DFT results

[BEEF-vdW on rev-vdW-DF2 geometries] clean Cu(110), ordered monolayer of the amine C8H19N (R-NH2 → RNH2*, R = octyl), 5.58 molecules/nm², 1 per cell (remark: this kind of calculation missed its lab check; such changes were mostly too negative; a thicker slab binds a little more weakly): change in work function on coating = -2.64 eV
[r2SCAN] zircon-type O4SiZr, Ir incorporated on the Si sublattice (remark: this charge state isn't settled): Bader charge of the Ir atom (defect charge -1) = 1.33 e, Bader charge of the Ir atom (defect charge -3) = 0.62 e
[HSE06] wurtzite AlN (P6_3mc, hexagonal), vacancy–Si defect pair (V_Al–Si_Al), charge -1, spin 1/2, about C1 symmetry, nucleus: Al with 4 N at 1.87 to 1.90 Å, 1.87 Å from the atom with the most spin, the higher in isotropic coupling's size of 2 such (remark: the isotropic part lacks core polarization): principal ²⁷Al hyperfine value (smallest in size) = -27.0 MHz, principal ²⁷Al hyperfine value (middle in size) = -30.0 MHz, principal ²⁷Al hyperfine value (largest in size) = -30.5 MHz
[r2SCAN with semicore states] amorphous InGaZnO_x (In/Ga/Zn molar ratio 1/1/4), O atom (bonded to 1 In, 1 Ga and 2 Zn at 1.90 to 2.17 Å), defect-free, melt-quenched sample 6 (remark: such values missed their lab check; a learned potential made the glass): quadrupole coupling C_Q of ¹⁷O = 3.63 MHz
[HSE06] α-Al2O3 (R-3c, rhombohedral), Zn–Zn defect pair (Zn_Al–Zn_Al), charge +1, spin 3/2, about C1 symmetry, nucleus: O with 2 Al at 1.87 to 1.95 Å and 2 Zn at 1.99 to 2.05 Å, with the most spin (remark: the ground state is unsure): isotropic ¹⁷O hyperfine coupling a = -6.20 MHz, axial ¹⁷O hyperfine coupling b (A∥ = a + 2b) = -23.3 MHz, quadrupole coupling eQVzz/h of ¹⁷O = -9.26 MHz, field-gradient asymmetry η = 0.40, net spin on the atom (in its Voronoi cell) = 0.436 electrons, net s spin on the atom (in its PAW sphere) = 0.006 electrons
[r2SCAN on HSE06 geometries] c-BN, Be–Be defect pair (Be_B–Be_B), charge -1, spin 1/2, about C2v symmetry, nucleus: B with 4 N at 1.49 to 1.58 Å, 1.49 Å from the atom with the most spin, mean of 2 alike (remark: in a test radical the isotropic part was over 25% off the all-electron value): isotropic ¹¹B hyperfine coupling a = -15.7 MHz, axial ¹¹B hyperfine coupling b (A∥ = a + 2b) = 1.23 MHz
[r2SCAN] CaF2 (Fm-3m), Na migration by the vacancy mechanism, path: the lowest for long-range travel, on Ca's site, paired with a vacancy of Ca, charge -3 (remark: the pair may not be bound; a rival form or path lies close; not checked against measurements): migration barrier at a hydrostatic volume change of -1.5% = 2.089 eV, migration barrier at a hydrostatic volume change of +1.5% = 1.920 eV, migration barrier at -2% biaxial strain in the (001) plane in the most favourable orientation = 1.977 eV, migration barrier at +2% biaxial strain in the (001) plane in the most favourable orientation = 1.694 eV, migration barrier at -1% strain under uniaxial stress along [110] in the most favourable orientation = 1.946 eV, migration barrier at +1% strain under uniaxial stress along [110] in the most favourable orientation = 1.946 eV
[HSE06 ΔSCF] SiO2 on Si0.75Ge0.25(110) strained to Si, Si atom (bonded to 4 O at 1.58 to 1.76 Å; 2.4 Å from the defect's centre; 6.0 Å into the amorphous SiO2 from the other interface) at interstitial H (charge +1; 4.9 Å into the amorphous SiO2 from the interface) in a stack (remark: atoms' shifts narrowly missed their lab check; one small model of the interface; the frozen core made Si's shifts 12% too large in test molecules; includes this model's interface dipole): core-level Si 2p binding-energy shift (relative to the mean line inside the Si0.75Ge0.25 without the defect) = 5.73 eV
[HSE06] HfZrO4 (Pc), Sr on Hf's site next to Sr on Hf's site, polar orthorhombic phase, Hf and Zr in alternate (001) planes, charge -1, spin 1/2, about C1 symmetry, nucleus: Zr with 7 O at 2.03 to 2.38 Å, 2.11 Å from the atom with the most spin (remark: this charge is never the stable one; the isotropic part lacks core polarization): axial ⁹¹Zr hyperfine coupling b (A∥ = a + 2b) = 0.83 MHz
[PW6B95-D3(BJ)//ωB97X-D3(BJ)] bimolecular gas-phase exchange PtF6 + SiH2Cl2 → PtClF5 + SiH2ClF (remark: not checked against measurements; strong spin-orbit coupling is left out): reaction enthalpy at 298 K = -128.4 kJ/mol
[r2SCAN with HSE06 band edges] rhombohedral perovskite AlLaO3, Rh incorporated on the Al sublattice (remark: less sure for a partly filled d or f shell; r2SCAN misplaces the host's 4f levels; the host's gap may be too narrow): transition level above valence band (+2/+1) = 1.13 eV, transition level below conduction band (+2/+1) = 4.19 eV, transition level above valence band (+1/0) = 1.70 eV, transition level below conduction band (+1/0) = 3.62 eV, transition level above valence band (0/-1) = 4.62 eV, transition level below conduction band (0/-1) = 0.70 eV
[HSE06 on r2SCAN geometries] a-InGaZnO4 (low density, 5.24 g/cc), O atom (bonded to 2 In and 2 Zn; to 1 In, 1 Ga and 2 Zn without the defect; 3.17 Å from the defect) at an O vacancy with one H 4.2 Å away (charge -1; as H on metal; the missing O was bonded to 2 In and 1 Zn; the metals nearest to the vacant site are In at 1.6 Å, In at 1.8 Å, Zn at 2.2 Å, Zn at 2.6 Å and In at 3.4 Å) (remark: such values missed their lab check; a learned potential made the glass; metals trap two of the electrons, and in HSE06 such forms are almost never as stable as charge +1): quadrupole coupling C_Q of ¹⁷O = 2.46 MHz